Computed values

Ta2Si (tantalum silicide) (space group I4/mcm), (101) surface, d_slab = 5.8 Å | DFT (PBEsol) | work function φ: 3.99 eV
ZnBi2O6 (zinc bismuth oxide) (space group P4_2/mnm) | DFT (PBE) | unit cell dimension a: 4.939 Å | c: 9.932 Å | crystallographic density Dx: 7.940 g/cc | mean distance to the closest neighbouring atom: 2.120 Å | closest atom–atom distance: 2.114 Å; vs expt.: a = 4.841, c = 9.751 Å (trirutile, X-ray diffraction)
HfZrSe4 (space group P-3m1), Cl substituting for Se (site 4 of 4), 1 in 24 | DFT (PBEsol) (remark: doubtful) | total magnetization of the cell: 0.000 μB | largest single-site spin moment (m_max): 0.000 μB
GaIn3Se2Te2 (space group P3m1), I_Te center (next to 3 Ga), 1 in every 8 substituted | PBE+D3(BJ) | energy of substitution: 0.37 eV